Simulation summary

compound  system  method  remark  result
reaction Ni(dmap)2* → Ni(dmap)* + dmap* on Al-terminated Ni2Al3(10-11)  dmap: 1-dimethylamino-2-propoxide  RPBE//rev-vdW-DF2  -  reaction barrier measured from the adsorbed reactant 0.45 eV; ETS relative to the gas-phase reactant -2.98 eV
reaction CH3* → CH2* + H* on Si-terminated NbSi2(10-12) precovered with 7.8 CH3 per nm²  periodic surface cell of 1.53 square nanometres  RPBE//rev-vdW-DF2  the surface itself rearranges; the layer rearranges into a higher form than its reference, and a lower one may exist; may include a further rebuilding of the surface  reaction barrier measured from the adsorbed reactant 0.79 eV; transition-state energy relative to that on the clean surface, both referenced to the gas phase 0.80 eV
the reaction HCOOH* → HCO* + OH* on Ir(111) precovered with 1.2 (EtCp) per nm²  1.61 nm² cell  RPBE//rev-vdW-DF2  the reactant is unbound in this method, so this means little  reaction barrier measured from the adsorbed reactant 0.53 eV
bond-breaking step Al(CH3)3I* → Al(CH3)2I* + CH3* on η2-CuAl(001) (b < c < a) terminated in Al/Cu  -  optB88-vdW//rev-vdW-DF2  the same calculation in rev-vdW-DF2 missed its lab check  reaction barrier measured from the adsorbed reactant 0.33 eV
the reaction RuH2(PF3)4* → RuH2(PF3)3* + PF3* on Al-terminated RuAl(100) precovered with 13.6 H per nm²  1.61 nm² cell  optB88-vdW//rev-vdW-DF2  the same calculation in rev-vdW-DF2 missed its lab check on clean surfaces' barriers; an adsorbed state may be short-lived; it may split as it lands; only an estimate, as no saddle converged  reaction barrier measured from the adsorbed reactant 0.56 eV
reaction Si2H6* → 2 SiH3* on Ni-terminated δ-Ni2Si(100) (axes b < a < c) precovered with 13.4 Si per nm²  periodic surface cell of 1.05 square nanometres  optB88-vdW//rev-vdW-DF2  the same calculation in rev-vdW-DF2 missed its lab check on clean surfaces' barriers  reaction barrier measured from the adsorbed reactant 1.31 eV; ETS relative to the gas-phase reactant 0.78 eV
Al(CH3CH(CH2)CH3)3* → Al(CH3CH(CH2)CH3)2* + CH3CH(CH2)CH3* at the Al-terminated NiAl (100) surface  -  r²SCAN+rVV10//rev-vdW-DF2  the same calculation in rev-vdW-DF2 missed its lab check  reaction barrier measured from the adsorbed reactant 0.07 eV; ETS relative to the gas-phase reactant -1.84 eV
reaction Si2H6* → 2 SiH3* on Si-terminated C54-TiSi2(111) precovered with 5.9 I per nm²  periodic surface cell of 1.36 square nanometres  rev-vdW-DF2  this method missed its lab check on clean surfaces' barriers; the layer has a lower arrangement that the search missed; the saddle has no imaginary mode on a rigid slab; the surface itself rearranges; the layer rearranges into a higher form than its reference, and a lower one may exist  reaction barrier measured from the adsorbed reactant 1.21 eV; ETS relative to the gas-phase reactant 0.82 eV
the reaction Al(CH3CH(CH2)CH3)2(Cp)* → Al(CH3CH(CH2)CH3)2* + (Cp)* on Al/Co-terminated CoAl(110)  -  RPBE//rev-vdW-DF2  an adsorbate's ring lies on the surface, and has nearly left its metal; the barrier may be too low, as DFT didn't follow the whole path  reaction barrier measured from the adsorbed reactant 0.07 eV
the reaction Mo(NH2)(PF3)* → Mo(PF3)* + NH2* on Mo/N-terminated β-Mo2N(001)  -  r²SCAN+rVV10//rev-vdW-DF2  the same calculation in rev-vdW-DF2 missed its lab check; only an estimate, as no saddle converged; the top lies below the separated reactants or products  reaction barrier measured from the adsorbed reactant 0.30 eV
the reaction Cu(CH3C(O)CHC(CH2)O)(acac)* → Cu(acac)* + CH3C(O)CHC(CH2)O* on Al/Cu-terminated θ-CuAl2(101)  acac: acetylacetonate  optB88-vdW//rev-vdW-DF2  the same calculation in rev-vdW-DF2 missed its lab check; the saddle has no imaginary mode on a rigid slab; further bonds break past the saddle  reaction barrier measured from the adsorbed reactant 0.00 eV
SiH2I2* → SiHI2* + H* on the Si-terminated tetragonal WSi2(112) surface with 9.6 CO/nm² preadsorbed  periodic surface cell of 1.24 square nanometres  r²SCAN+rVV10//rev-vdW-DF2  the same calculation in rev-vdW-DF2 missed its lab check on clean surfaces' barriers; the surface itself rearranges; the layer rearranges into a lower form than its reference; an adsorbed state may be short-lived; the layer has a lower arrangement that the search missed; counts from the reactant's rearranged layer; the search may have missed a lower arrangement of the layer; may include a further rebuilding of the surface; the layer is metastable; only an estimate, as no saddle converged; the top lies below the separated reactants or products  reaction barrier measured from the adsorbed reactant 1.51 eV